wurtzite ZnO with Be on 25% of the cation sites, (0001) film at +2% biaxial strain, one quasi-random Zn36Be12O48 cell by DFT (PBEsol) (remark: not checked against measurements) => unit-cell dimension a 3.154 Å, lattice parameter c 4.901 Å
Σ41 (540)[001] symmetric tilt grain boundary in bcc W by r2SCAN meta-GGA => shortest W-W contact 2.48 Å
am-InGaZnO4, In atom (neighbours O at 2.08, 2.11, 2.20, 2.24, 2.25 and 2.41 Å; nearest metal Zn at 2.99 Å; 4.59 Å from the defect) at an O vacancy (charge +1; the missing O was bonded to 2 Ga and 1 Zn; nearest metals Ga at 1.7 Å, Zn at 1.9 Å, In at 2.8 Å, Ga at 2.8 Å and In at 3.4 Å) by r2SCAN meta-GGA (remark: a learned potential made the glass; this form is never the stable one in HSE06) => spin-up minus spin-down s-electron count in the atomic PAW sphere 0.004 electrons, atomic p spin population (PAW sphere) 0.002 electrons, on-site d spin population (PAW sphere) 0.001 electrons
bare (110) face of RuAl, Nb atom (bonded to 5 Cl, and to Al of the surface) of intact adsorbed NbCl5, adsorbed at an areal density of 1.00/nm² by r2SCAN on r2SCAN+rVV10 geometries (remark: at best metastable, as a reacted form is lower) => Bader effective charge of niobium in the ground state 1.77 e, Bader atomic charge q(Nb) in the core-hole final state, hole charge counted 1.31 e, adsorbate's uptake of Bader electrons in response to core ionisation (overstates the charge transfer) 1.25
methylated a-SiO2 representing SiOCH, with surface densities of 2.8 nm⁻² for Si-CH3 and 1.4 nm⁻² for OH, bis(ethylcyclopentadienyl)ruthenium adsorbed on a full inhibitor layer of (dimethylamino)dimethyl(octyl)silane (bound by SiMe2(nOct)(NMe2) + H* → SiC10H23* + C2H7N; 0.7 per nm²), A = 1.45 nm² per cell by HSE06-D3(BJ)//r2SCAN+rVV10 (remark: not checked against measurements; one patch of a glass that a learned potential made; the slab may have a lower form) => molecular ΔE_ads (negative for binding) -0.74 eV
wurtzite zinc oxide, point defect Sn_{Zn}, direction-averaged, defect charge +2, carrier-phonon scattering not included by HSE06 (partly with r2SCAN force constants) + T-matrix and Boltzmann transport (remark: the same calculation in r2SCAN missed its lab check on dopants that give free carriers; the defect's scattering is probably a little low; the change in the bonds probably reaches beyond the atoms calculated) => threshold defect concentration (10% decrease in lattice thermal conductivity κ_lat, 300 K) 2e+19 cm⁻³, threshold defect concentration (50% decrease in lattice thermal conductivity κ_lat, 300 K) 3.1e+20 cm⁻³
reaction Ru(acac)(CO)* → Ru(acac)* + CO* on Ru(10-11), acac: acetylacetonate by r2SCAN+rVV10//rev-vdW-DF2 (remark: the same calculation in rev-vdW-DF2 missed its lab check) => ETS − EIS, with the adsorbed reactant as initial state 0.57 eV
gas-phase dissociation Rh(MeCp)(CO)⁻ → Rh(CO)⁻ + MeCp by ωB97M-V//ωB97X-D3(BJ) (remark: not checked against measurements) => dissociation energy D_0 3.34 eV
reaction Mo((CH3)3CN)2(N(CH3)2)2* → Mo(CH3C(CH2)(CH3)N)((CH3)3CN)(N(CH3)2)2* + H* on Mo(110) precovered with 11.4 Si per nm², in-plane cell area 1.75 nm² by r2SCAN+rVV10//rev-vdW-DF2 (remark: the same calculation in rev-vdW-DF2 missed its lab check on clean surfaces' barriers) => apparent activation barrier, referenced to the gas-phase reactant -1.80 eV, transition-state destabilization relative to the clean surface, both energies referenced to the gas (positive = less stable) 2.68 eV
c-indium oxide, H_{i}–V_{In}, charge -1, spin 1/2, on the In site with 6 O at a mean 2.19 Å, about C1 symmetry, nucleus: O with 4 In at 2.17 to 2.26 Å, 2.67 Å from the atom with the most spin by r2SCAN on HSE06 geometries (remark: this charge is never the stable one; in a test radical the isotropic part was over 25% off the all-electron value) => isotropic hyperfine interaction with the oxygen-17 nucleus -15.5 MHz, ¹⁷O dipolar hyperfine coupling T (A∥ = a_iso + 2T) -15.4 MHz
clean TiN(100) vs. a-SiO2 with 4.1 OH/nm², initial uptake of RuO4 after the inhibitor HCOOH (100 Pa; a layer with a one-molecule gap in each cell wherever it stays), gas-phase precursor at a pressure of 10 Pa by transition-state theory on optB88-vdW//r2SCAN+rVV10 (no better than guessing on published processes) (remark: r2SCAN+rVV10 missed its lab check on sticking probabilities; first steps on ideal surfaces, not a film's selectivity; one patch of a glass that a learned potential made; the slab has a lower form; this approach missed its lab check on selectivity; uptake on SiO2 may be too low; uptake on TiN(100) may be too high) => decimal log of the ratio of uptake rates on TiN(100) and on SiO2 at 150 °C 4.9, decimal log of the ratio of uptake rates on TiN(100) and on SiO2 at 250 °C 4.6, decimal log of the ratio of uptake rates on TiN(100) and on SiO2 at 350 °C 4.6
amorphous Si3N4 with 4.3 NH2 and 4.3 NH per nm², reaction Ru(tmm)(CO)3 → Ru(tmm)(CO)2* + CO (Ru(tmm)(CO)3 = tricarbonyl(trimethylenemethane)ruthenium) at a full inhibitor layer of acetic acid (bound by AcOH + NH2* → C2H3O2* + NH3; 4.3 per nm²), 1.16 nm² cell by ωB97M-V//r2SCAN+rVV10 (remark: not checked against measurements; a spectator ligand has slipped on or left its metal; from a constrained structure, not a true saddle; its edge-sharing tetrahedra may be unusually reactive; one patch of a glass that a learned potential made; the constraint may raise the top; the slab has a lower form; the true top may be higher) => ΔE‡ relative to the separated reactants 1.42 eV, activation barrier relative to the adsorbed state 2.15 eV, TS energy on the inhibited surface relative to that on the uninhibited surface, each at its best site 0.57 eV
clean Si0.5Ge0.5(001)-2×1, band of the Si-H stretch of SiH bonded to two Ge and Si (one mode per cell) at the reacting site after the step SiH4(g) → SiH3* + H* (at the two atoms of one dimer (bare Si and bare Si)), in-plane cell area of 2.5 nm² by DFT (PBEsol) (remark: not checked against measurements; the product may have lower forms) => IR intensity per cell with the field normal to the surface 8.6 km/mol
individual Al atom on the (0001) surface of Co by transition-state theory on RPBE (remark: the same calculation in r2SCAN+rVV10 missed its lab check on barriers; only a scale, as the barrier is under 3 kT) => rate constant k_hop(25 °C) per path, easiest direction 4.7e+11 s⁻¹, rate constant k_hop(100 °C) per path, easiest direction 6.4e+11 s⁻¹, rate constant k_hop(250 °C) per path, easiest direction 8.9e+11 s⁻¹, rate constant k_hop(400 °C) per path, easiest direction 1.1e+12 s⁻¹
gaseous Y(SH), name: (sulfanyl)yttrium by PBE0-D3(BJ)//ωB97X-D3(BJ) (remark: not checked against measurements) => ionization energy without geometry relaxation 6.18 eV, adiabatic IP 6.16 eV, vertical electron affinity (VEA) 0.67 eV, adiabatic EA 0.74 eV, anion vertical electron detachment energy (VEDE) 0.78 eV
2H-MoS2 (P63/mmc), Si on S's site by DD-RSH-CAM => (-1/-2) level relative to the valence band maximum 1.10 eV, (-1/-2) level's depth below the conduction band minimum 0.36 eV
amorphous HfO2 film surface with an areal OH density of 6.7/nm², reaction O-H* + HfI4 → O-HfI3* + HI, 10 Pa gas pressure, 1.19 nm² cell by transition-state theory on HSE06-D3(BJ)//r2SCAN+rVV10 (remark: not checked against measurements; one patch of a glass that a learned potential made; with estimated vibrations) => Ea for desorption of the gaseous product (Arrhenius, 250 °C) 0.68 eV, log10 of the desorption rate constant of the gaseous product in s⁻¹ at 250 °C 8.9
gas-phase dissociative electron attachment e⁻ + GeHMeCl → GeMeCl⁻ + H by ωB97M-V//ωB97X-D3(BJ) (remark: not checked against measurements) => reaction threshold energy from thermochemistry at 0 K 0.81 eV
amorphous InGaZnO_x (In/Ga/Zn molar ratio 1/2/1), Ga atom (bonded to 5 O at 1.87 to 2.02 Å), no defects, quench #4 by r2SCAN with semicore states (remark: such values missed their lab check; a learned potential made the glass) => ⁷¹Ga quadrupolar coupling constant C_Q 12.8 MHz
slab model of the tetragonal ZrO2 (101) surface (P42/nmc, free-standing, 5 cation layers), both surfaces with 4 × (2 F in place of one O) per 45 Å² cell each, indexed to a 3.6 Å × 3.6 Å × 5.2 Å cell by one-shot HSE06 on r2SCAN+rVV10 orbitals and geometries (remark: this method missed its lab check; it may have no barrier to the lower form; only metastable; the k-mesh can miss a band edge) => average bulk-referenced IP of the two surfaces 8.91 eV
tetragonal SrTiO3 (I4/mcm), vacancy of Sr, charge -1, spin 1/2, about C1 symmetry, nucleus: O with 2 Ti at 1.86 to 1.98 Å and 3 Sr at 2.68 to 2.83 Å, 2.79 Å from the atom with the most spin, mean of 2 alike by r2SCAN on HSE06 geometries (remark: this charge is never the stable one; some of the distortion may be the host's own) => ¹⁷O quadrupolar coupling constant CQ -0.74 MHz, spin density integrated over the atom's Voronoi cell 0.032 electrons
the gas-phase ligand exchange RhCp(CO)2 + AlH3 → RhH(CO)2 + AlH2Cp by r2SCAN-D4//ωB97X-D3(BJ) (remark: not checked against measurements) => ΔH of reaction at 298 K 96.6 kJ/mol
Al–acac bond breaking (Al(acac)I* → AlI* + acac*) on the Al/Rh-terminated RhAl(110) slab, acac: acetylacetonate by harmonic transition-state theory on r2SCAN+rVV10//rev-vdW-DF2 (remark: the same calculation in rev-vdW-DF2 missed its lab check on barriers) => log10 of the reverse rate constant in s⁻¹ at 300 °C, per site at unit coverages 7.6
the gas-phase reaction SiF2 → SiF + F by optB88-vdW//PBE0-D3(BJ) => molar reaction enthalpy at 298 K 650.2 kJ/mol
amorphous In-Ga-Zn oxide (In:Ga:Zn = 1:3:2), O atom (bonded to 1 In and 2 Ga; 3.11 Å from the defect) at an O vacancy (charge 0; the missing O was bonded to 2 In and 1 Ga; nearest metals Ga at 1.6 Å, In at 1.7 Å, In at 2.2 Å, Zn at 2.7 Å and Ga at 2.7 Å) by LAK on r2SCAN geometries (remark: such values missed their lab check; a learned potential made the glass) => ¹⁷O QCC (C_Q) 5.69 MHz
GaAs (F-43m), Zr on Ga's site at the extrinsic stacking fault on (111), charge +1 by PBEsol on rescaled r2SCAN geometries (VASP) (remark: not checked against measurements; uncertain by about 0.005 eV from the potential step across the fault) => dopant segregation energy at the site closest to the fault plane, taken from the side of the polar fault with the lower dopant energy, negative values meaning segregation is favored -0.104 eV
polar o-HfO2 with 6.25% of the cations replaced by In and 1.56% of the O sites left vacant as compensation, biaxially strained (0%) (001) film, one Hf30In2O63 special quasi-random supercell, monodomain state, direction 1 the long axis and direction 3 the polar axis, with P measured from fluorite by r2SCAN meta-GGA (remark: not checked against measurements) => piezoelectric strain coefficient d33,f of a clamped thin film, normal to the film plane -2.68 pm/V
polar orthorhombic (Pca21) ZrO2 with Ba on 3.12% of the cation sites and compensating vacancies on 1.56% of the O sites, (111) film at 0% biaxial strain, one quasi-random Zr31BaO63 cell, uniform polarization reversal with oxygen crossing the cation planes, through Pbcm by DFT (PBEsol) (remark: the same calculation in r2SCAN+rVV10 missed its lab check; real films switch at far lower fields) => intrinsic Ec from the steepest slope of the path (forward) 16.0 MV/cm, intrinsic Ec from the steepest slope of the path (backward) 14.8 MV/cm
bare Cu(111), tetrakis(dimethylamido)hafnium adsorbed on a full inhibitor layer of pivalic acid (bound by tBuCOOH → C5H9O2* + ½ H2; 3.4 per nm²), less one molecule per cell,, 1.48 nm² cell, gas at 10 Pa by transition-state theory on optB88-vdW//r2SCAN+rVV10 (remark: not checked against measurements; the inhibitors move aside, over an unknown barrier; with estimated vibrations) => log10(equilibrium coverage) of the molecularly adsorbed species at 250 °C, as a fraction of sites and with reactions neglected -6.6
amorphous In-Ga-Zn oxide (In:Ga:Zn = 5:1:3), O atom (bonded to 2 In, 1 Ga and 1 Zn; 3.06 Å from the defect) at an O vacancy (charge +2; the missing O was bonded to 3 In and 1 Ga; nearest metals In at 2.3 Å, In at 2.3 Å, Ga at 2.5 Å, In at 2.6 Å and In at 3.4 Å) by r2SCAN meta-GGA (remark: such values missed their lab check; a learned potential made the glass) => ¹⁷O QCC (C_Q) 2.32 MHz, quadrupolar asymmetry parameter ηQ 0.58
gaseous Pt(acac), name: (acetylacetonato)platinum by binary-encounter-Bethe (BEB) theory on Hartree-Fock orbitals with an ωB97M-V threshold (remark: not checked against measurements; Hartree-Fock's electronic state may differ from DFT's) => Maxwellian electron-impact ionization rate coefficient at Te = 2 eV 7.5e-16 m³/s, Maxwellian electron-impact ionization rate coefficient at Te = 3 eV 4.9e-15 m³/s, Maxwellian electron-impact ionization rate coefficient at Te = 5 eV 2.8e-14 m³/s, Maxwellian electron-impact ionization rate coefficient at Te = 10 eV 1.4e-13 m³/s
antipolar orthorhombic (Pbca) Hf0.5Zr0.5O2 doped with 6.25 cat.% Si, lattice-matched to the polar phase's (001) plane under +2% biaxial strain, own minimum-energy orientation, cation disorder from a single Hf15Zr15Si2O64 SQS by DFT-LDA (remark: not checked against measurements) => minimum pseudocubic lattice parameter 4.868 Å, intermediate axis length of the pseudocubic unit cell 5.079 Å, maximum pseudocubic lattice parameter 5.331 Å